DFT results

interstitial H near the interface of GeO2 on Ge(001) (0.1 Å into the Ge from interface 2, bonded to 1 O at charge +1, bonded to 1 O at charge -1) was studied in HSE06 (remark: one site in one model; shallow levels aren't counted; the H stays a proton, with its electrons on the stack's own atoms), where its energetically favored charge state with EF at the VBM of germanium equals 1 e and its stable charge state with the Fermi level at the conduction band minimum of Ge equals -1 e.